1. bulk GaF3 (R-3c), etch reaction GaF3(s) + 3 Hacnac(g) → Ga(acnac)3(g) + 3 HF(g) (acnac = 4-iminopent-2-en-2-olate): rev-vdW-DF2//r²SCAN+rVV10 (remark: only r2SCAN+rVV10 has a lab check's verdict) overall reaction energy, normalised to the number of atoms removed 1.70 eV
2. 5-coordinated surface site of FeF3 (01-12), reaction Fe* + 3 F* + 3 Sn(acac)2(g) → Fe vacancy + Fe(acac)3(g) + 3 SnF(acac)(g) at a top Fe atom (originally bonded to 5 F), 1.33 nm² cell: HSE06-D3(BJ)//r²SCAN+rVV10 (remark: r2SCAN+rVV10 missed its lab check on which materials etch; another spin state is close in energy) overall reaction energy, normalised to the number of atoms removed 2.54 eV
3. SnO2(110) (rutile, fluorinated, F coverage 9.3 nm⁻²), reaction Sn* + 4 F* + 4 CH3OH(g) → Sn vacancy + Sn(OCH3)4(g) + 4 HF(g) at a top Sn atom (originally bonded to 5 O and 1 F), 1.29 nm² cell: r²SCAN+rVV10 (remark: this method missed its lab check on which materials etch; sensitive to the slab's thickness) overall reaction energy, normalised to the number of atoms removed 7.21 eV
4. SrF2 surface with (111) orientation, reaction Sr* + 2 F* + 2 HCOOH(g) → Sr vacancy + Sr(HCOO)2(g) + 2 HF(g) at a top Sr atom (originally bonded to 7 F), 1.29 nm² cell: ωB97M-V//r²SCAN+rVV10 (remark: r2SCAN+rVV10 missed its lab check on which materials etch) overall reaction energy, normalised to the number of atoms removed 6.00 eV
5. HfF4(100) with one added HfF4 unit, reaction Hf* + 4 F* + 2 HI(g) → HfF2I2(g) + 2 HF(g) at the added Hf atom (originally bonded to 6 F), 1.52 nm² cell: RPBE//r²SCAN+rVV10 (remark: r2SCAN+rVV10 missed its lab check on which materials etch) overall reaction energy, normalised to the number of atoms removed 0.59 eV